Simulation summary

La4ZnSb2 (space group I-42d) / r2SCAN+rVV10 / density ρ: 6.52 g/cm³ / E_hull (compound itself excluded from the hull): 65 meV per atom / cohesive energy of the solid: 4.39 eV/atom / DOS at the Fermi level: 0.64 per eV per atom
Sc3Ru4Al12 (space group P6_3/mmc) / r2SCAN / largest atom-resolved magnetic moment: 0.07 μ_B / saturation magnetic polarisation Js: 0.02 T / absolute DOS spin polarization at EF: 4 %
YAlBr6 (space group P-1) / r2SCAN / K0: 6 GPa
Sc2ZrC2 (space group R-3m) / r2SCAN+rVV10 / density ρ: 4.20 g/cm³ / cohesive energy of the solid: 6.71 eV/atom / DOS at the Fermi level: 0.417 per eV per atom
Ho8Ir7Si (space group Pm-3m) / r2SCAN / modulus of rigidity (G): 22 GPa / modulus of elasticity: 62 GPa
Y2O(O2)2 (space group P1) / r2SCAN+rVV10 / enthalpy of formation: -2.64 eV/atom
CuNbF8 (space group C2/m) / r2SCAN+rVV10 / cell volume per atom: 14.3 Å^3/atom
GdBi7MnGe7Te20 (space group Cm), (001)-oriented surface / r2SCAN+rVV10 / γ_surf: 0.15 J/m^2